HSE06 predicts that the (101) face of hafnium titanium silicide HfTi2Si2 (P4/mbm) (film thickness 10.5 Å) (remark: doubtful: it includes the strain energy of another functional's geometry) has a γ_surf of 2.5 J/m².